{"compound": "MnSc2O4", "space_group": "Fd-3m", "method": "HSE06", "computed band gap [eV]": 4.48}
{"compound": "CuGa3As2Te2", "space_group": "P-4m2", "method": "r²SCAN+rVV10", "computed band gap [eV]": 0.37}
{"compound": "Zn2Si2As3P", "space_group": "C2", "method": "G0W0 with spin-orbit coupling", "computed band gap [eV]": 1.89}
{"compound": "VSbO5", "space_group": "Cc", "method": "DD-r²SCANH with spin-orbit coupling", "computed band gap [eV]": 4.49}
{"compound": "HfSnO4", "space_group": "Cmmm", "method": "HSEsol", "computed band gap [eV]": 4.20}
{"compound": "PoO2", "space_group": "Fm-3m", "method": "HSE06", "computed band gap [eV]": 2.59}
{"compound": "ZnMoO2", "space_group": "R-3m", "method": "HSE06", "computed band gap [eV]": 0.00}
{"compound": "CoTiO3", "space_group": "R-3", "experiment": "band gap 2.28 eV", "method": "r2SCAN", "computed band gap [eV]": 1.31}